Calculated properties

(0001) surface of fluorinated α-Al2O3, 10.2 F atoms/nm², ligand transfer F* + Sn(acac)2 → acac* + SnF(acac), which hands acac to a top Al atom (originally bonded to 2 O and 2 F), 1.37 nm² cell; r2SCAN+rVV10 (remark: the saddle covers only part of the step; the saddle may be that of another motion; the starting site has a lower form); difference in zero-point energy between the transition state and the adsorbed state (TS minus adsorbed): -0.01 eV; zero-point energy correction to the transition-state energy, relative to the separated reactants: -0.01 eV
amorphous In-Ga oxide (In:Ga = 1:1), In atom (bonded to 6 O at 2.06 to 2.48 Å), defect-free, quenched sample 5; LAK on r2SCAN geometries (remark: such values missed their lab check, which had only other elements; a learned potential made the glass); indium-115 quadrupolar coupling C_Q: -147 MHz